- TiC(001)/Ag(001) interface: r²SCAN+rVV10 interfacial work of separation 1.61 J/m2, effective work of adhesion min(W_sep, 2γ_metal) 1.61 J/m2, Young's contact angle 76.1 deg, interfacial distance 2.34 Å
- Hf3Co2Zn3 (P-62m): r2SCAN work of adhesion to MgO(001) (r2SCAN) 1.48 J/m2